| crystal | system | functional | remark | stable defect charge from VBM to CBM of amorphous InGaZnO4 [e] |
|---|---|---|---|---|
| C on O's site near the interface of amorphous SiO2 on amorphous InGaZnO4 (model 2) | 6.6 Å into the amorphous InGaZnO4 from interface 1 | r2SCAN | one site in one model; shallow levels aren't counted; includes a wider rearrangement of the stack | 4 |